Formula  Symmetry  System  Functional  Remark  Result
Sr3AuN (strontium gold nitride)  Pm-3m  -  DFT (PBEsol)  -  directionally averaged bare plasma frequency 3.102 eV; direction-averaged resistivity scaling figure of merit (ρ0λ) 24.63 10⁻¹⁶ Ω m²; ν (Hill average) 0.254; longitudinal wave velocity of the polycrystalline aggregate 3.719 km s⁻¹; transverse acoustic velocity vT in polycrystalline form 2.135 km s⁻¹; Debye temperature from elastic wave velocities 236.3 K
WPt2 intermetallic  I4/mmm  -  GAM  -  directionally averaged bare plasma frequency 2.223 eV; ab-plane unscreened plasma frequency 2.363 eV; c-axis Drude plasma frequency 1.911 eV; direction-averaged resistivity scaling figure of merit (ρ0λ) 30.98 10⁻¹⁶ Ω m²; ρλ perpendicular to the c-axis 29.39 10⁻¹⁶ Ω m²; ρ0 × λ (∥ c) 34.72 10⁻¹⁶ Ω m²
BaSi2  I41/amd  -  DFT (r2SCAN)  doubtful  directionally averaged bare plasma frequency 2.783 eV; ab-plane unscreened plasma frequency 2.959 eV; c-axis Drude plasma frequency 2.392 eV
Al3NPSb  P3m1  on the lattice of Ga3NPSb  DFT (PBEsol)  -  directionally averaged bare plasma frequency 2.912 eV; ab-plane unscreened plasma frequency 3.267 eV; direction-averaged resistivity scaling figure of merit (ρ0λ) 34.03 10⁻¹⁶ Ω m²; ρλ perpendicular to the c-axis 28.67 10⁻¹⁶ Ω m²
Nb2Pd intermetallic  I4/mcm  -  DFT (PBEsol)  -  directionally averaged bare plasma frequency 3.705 eV; ab-plane unscreened plasma frequency 3.561 eV; c-axis Drude plasma frequency 3.977 eV; direction-averaged resistivity scaling figure of merit (ρ0λ) 10.15 10⁻¹⁶ Ω m²; ρλ perpendicular to the c-axis 10.87 10⁻¹⁶ Ω m²; ρ0 × λ (∥ c) 8.950 10⁻¹⁶ Ω m²
ZrTa2NbSi2 (zirconium tantalum niobium silicide)  Cm  -  DFT (PBEsol)  doubtful  directionally averaged bare plasma frequency 3.933 eV
ThSi2-type barium digermanide  -  -  DFT (r2SCAN)  doubtful  directionally averaged bare plasma frequency 2.666 eV; ab-plane unscreened plasma frequency 2.881 eV; c-axis Drude plasma frequency 2.174 eV
LaZnAl intermetallic  C2/m  -  DFT (PBEsol)  doubtful  directionally averaged bare plasma frequency 3.430 eV
YCo3B2  P6/mmm  on the lattice of ScCo3B2  DFT (PBEsol)  doubtful  directionally averaged bare plasma frequency 4.790 eV; c-axis Drude plasma frequency 7.449 eV; direction-averaged resistivity scaling figure of merit (ρ0λ) 10.06 10⁻¹⁶ Ω m²; ρ0 × λ (∥ c) 4.329 10⁻¹⁶ Ω m²
Ba3ZnO  Pm-3m  -  DFT (PBEsol)  -  directionally averaged bare plasma frequency 3.686 eV; direction-averaged resistivity scaling figure of merit (ρ0λ) 16.05 10⁻¹⁶ Ω m²; ν (Hill average) 0.313; longitudinal wave velocity of the polycrystalline aggregate 3.151 km s⁻¹; transverse acoustic velocity vT in polycrystalline form 1.642 km s⁻¹; Debye temperature from elastic wave velocities 174.2 K
SrAgSn intermetallic  P63/mmc  -  DFT (PBEsol)  -  directionally averaged bare plasma frequency 4.392 eV; ab-plane unscreened plasma frequency 3.598 eV; c-axis Drude plasma frequency 5.655 eV; direction-averaged resistivity scaling figure of merit (ρ0λ) 15.62 10⁻¹⁶ Ω m²; ρλ perpendicular to the c-axis 23.67 10⁻¹⁶ Ω m²; ρ0 × λ (∥ c) 9.293 10⁻¹⁶ Ω m²
PdAu3N  Pm-3m  -  DFT (PBEsol)  -  directionally averaged bare plasma frequency 2.527 eV; direction-averaged resistivity scaling figure of merit (ρ0λ) 38.61 10⁻¹⁶ Ω m²; ν (Hill average) 0.405; longitudinal wave velocity of the polycrystalline aggregate 3.686 km s⁻¹; transverse acoustic velocity vT in polycrystalline form 1.471 km s⁻¹; Debye temperature from elastic wave velocities 200.3 K
L12 Pd3Cu  -  -  DFT (PBEsol)  -  directionally averaged bare plasma frequency 6.825 eV; direction-averaged resistivity scaling figure of merit (ρ0λ) 5.865 10⁻¹⁶ Ω m²; ν (Hill average) 0.353; longitudinal wave velocity of the polycrystalline aggregate 4.939 km s⁻¹; transverse acoustic velocity vT in polycrystalline form 2.355 km s⁻¹; Debye temperature from elastic wave velocities 328.6 K
rutile osmium dioxide  -  -  DFT (PBEsol)  -  directionally averaged bare plasma frequency 3.462 eV; ab-plane unscreened plasma frequency 3.501 eV; c-axis Drude plasma frequency 3.382 eV; direction-averaged resistivity scaling figure of merit (ρ0λ) 15.13 10⁻¹⁶ Ω m²; ρλ perpendicular to the c-axis 14.80 10⁻¹⁶ Ω m²; ρ0 × λ (∥ c) 15.83 10⁻¹⁶ Ω m²
TiPtAuCu intermetallic  I-4m2  -  DFT (r2SCAN)  -  directionally averaged bare plasma frequency 1.959 eV; ab-plane unscreened plasma frequency 2.292 eV; c-axis Drude plasma frequency 1.000 eV; direction-averaged resistivity scaling figure of merit (ρ0λ) 47.32 10⁻¹⁶ Ω m²; ρλ perpendicular to the c-axis 37.01 10⁻¹⁶ Ω m²; ρ0 × λ (∥ c) 106.8 10⁻¹⁶ Ω m²
BaNa2La intermetallic  P4/mmm  -  DFT (r2SCAN)  -  directionally averaged bare plasma frequency 2.876 eV; ab-plane unscreened plasma frequency 3.120 eV; c-axis Drude plasma frequency 2.310 eV; direction-averaged resistivity scaling figure of merit (ρ0λ) 20.32 10⁻¹⁶ Ω m²; ρλ perpendicular to the c-axis 17.73 10⁻¹⁶ Ω m²; ρ0 × λ (∥ c) 28.73 10⁻¹⁶ Ω m²
TaCuRhZn  I-4m2  -  DFT (r2SCAN)  doubtful  directionally averaged bare plasma frequency 3.036 eV; ab-plane unscreened plasma frequency 3.102 eV; direction-averaged resistivity scaling figure of merit (ρ0λ) 12.48 10⁻¹⁶ Ω m²; ρλ perpendicular to the c-axis 11.41 10⁻¹⁶ Ω m²
ZrIr2Zn intermetallic  Fm-3m  on the lattice of ZrCu2Zn  DFT (PBEsol)  doubtful: two programs disagree under PBEsol  directionally averaged bare plasma frequency 2.240 eV
NbGa3 intermetallic  I4/mmm  -0.8% uniaxial strain along [001]  DFT (PBEsol)  doubtful  directionally averaged bare plasma frequency 2.336 eV; c-axis Drude plasma frequency 2.394 eV
TaZnAg intermetallic  P4/nmm  -  DFT (PBEsol)  -  directionally averaged bare plasma frequency 5.287 eV; ab-plane unscreened plasma frequency 5.911 eV; c-axis Drude plasma frequency 3.740 eV; direction-averaged resistivity scaling figure of merit (ρ0λ) 10.78 10⁻¹⁶ Ω m²; ρλ perpendicular to the c-axis 8.777 10⁻¹⁶ Ω m²; ρ0 × λ (∥ c) 19.82 10⁻¹⁶ Ω m²
tungsten mononitride (WN)  Cm  -  DFT (PBEsol)  doubtful  directionally averaged bare plasma frequency 2.366 eV
MgScCuSn intermetallic  F-43m  -  DFT (r2SCAN)  -  directionally averaged bare plasma frequency 3.828 eV; direction-averaged resistivity scaling figure of merit (ρ0λ) 21.28 10⁻¹⁶ Ω m²
PtIr2Cu intermetallic  P4/mmm  -  DFT (r2SCAN)  -  directionally averaged bare plasma frequency 7.062 eV; ab-plane unscreened plasma frequency 7.420 eV; c-axis Drude plasma frequency 6.284 eV; direction-averaged resistivity scaling figure of merit (ρ0λ) 5.658 10⁻¹⁶ Ω m²; ρλ perpendicular to the c-axis 5.233 10⁻¹⁶ Ω m²; ρ0 × λ (∥ c) 6.758 10⁻¹⁶ Ω m²
ScTiMo4 intermetallic  F-43m  -  DFT (PBEsol)  -  directionally averaged bare plasma frequency 5.035 eV; direction-averaged resistivity scaling figure of merit (ρ0λ) 9.820 10⁻¹⁶ Ω m²; ν (Hill average) 0.352; longitudinal wave velocity of the polycrystalline aggregate 5.933 km s⁻¹; transverse acoustic velocity vT in polycrystalline form 2.834 km s⁻¹; Debye temperature from elastic wave velocities 368.9 K
CuPt3 intermetallic  P4/mmm  -  DFT (r2SCAN)  -  directionally averaged bare plasma frequency 7.185 eV; ab-plane unscreened plasma frequency 7.610 eV; c-axis Drude plasma frequency 6.248 eV; direction-averaged resistivity scaling figure of merit (ρ0λ) 5.157 10⁻¹⁶ Ω m²; ρλ perpendicular to the c-axis 4.730 10⁻¹⁶ Ω m²; ρ0 × λ (∥ c) 6.291 10⁻¹⁶ Ω m²
Al2NP  P-4m2  -1.6% uniaxial strain along [100]  DFT (PBEsol)  -  directionally averaged bare plasma frequency 1.962 eV; direction-averaged resistivity scaling figure of merit (ρ0λ) 61.40 10⁻¹⁶ Ω m²; strain energy 1.424 meV/atom; axial stress under uniaxial loading (tensile positive) -1.926 GPa
Pd5Cu intermetallic  P-62m  -  DFT (r2SCAN)  -  directionally averaged bare plasma frequency 3.901 eV; ab-plane unscreened plasma frequency 4.032 eV; c-axis Drude plasma frequency 3.625 eV; direction-averaged resistivity scaling figure of merit (ρ0λ) 8.165 10⁻¹⁶ Ω m²; ρλ perpendicular to the c-axis 7.971 10⁻¹⁶ Ω m²; ρ0 × λ (∥ c) 8.582 10⁻¹⁶ Ω m²
ordered Ta0.5Nb0.5As0.5P0.5  Imm2  -  DFT (PBEsol)  doubtful  directionally averaged bare plasma frequency 1.550 eV
ordered SrCdSi0.5Ge0.5  P4mm  on the lattice of Sr2Mg2SiGe  DFT (PBEsol)  doubtful  directionally averaged bare plasma frequency 2.078 eV; ab-plane unscreened plasma frequency 2.461 eV; direction-averaged resistivity scaling figure of merit (ρ0λ) 58.12 10⁻¹⁶ Ω m²; ρλ perpendicular to the c-axis 44.06 10⁻¹⁶ Ω m²; ρ0 × λ (∥ c) 160.6 10⁻¹⁶ Ω m²
ZrTa2VSi2 (zirconium tantalum vanadium silicide)  Cm  -  DFT (PBEsol)  doubtful  directionally averaged bare plasma frequency 3.572 eV
SrLaAgSn  F-43m  -  DFT (r2SCAN)  doubtful  directionally averaged bare plasma frequency 1.898 eV; direction-averaged resistivity scaling figure of merit (ρ0λ) 61.52 10⁻¹⁶ Ω m²